DFT results

SevenNet-l3i5 (machine-learned potential) predicts that Cu6SbSn (space group P-6m2, hexagonal) has a modulus of rigidity (Hill average) of 12.56 GPa, a Young's modulus E in the Hill approximation of 36.21 GPa, an elastic tensor component C11 of 106.9 GPa, an elastic tensor component C12 of 95.96 GPa, an elastic tensor component C13 of 98.47 GPa and an elastic tensor component C33 of 148.9 GPa.